HSE06 predicts that O on N's site next to interstitial H in beta-Si3N4 [P63/m] (remark: shallow levels aren't counted) has a q_max (most positive stable charge) of 2 e.
PBE0 predicts that the F_O–In_Sn center in rutile tin dioxide has a pair binding energy for (F_O-In_Sn)^+ formed from F_O^+ + In_Sn^0 (energy released on pairing) of 0.44 eV and a pair binding energy for (F_O-In_Sn)^0 formed from F_O^+ + In_Sn^- (energy released on pairing) of 0.72 eV.
r²SCAN predicts that the (10-11) surface of Pt3CuAg2 [P-3m1] (ending in Ag over Pt and Ag and, on the other side, ending in Pt over Cu) has an average surface energy of 1.56 J m⁻² and a directionally averaged mean tensile surface stress f of 2.0 N/m.
r2SCAN+rVV10 gives a V_In^0 center in Ba3In2P4 [C2/c, monoclinic] (at the In-rich extreme) an E_f of 2.82 eV.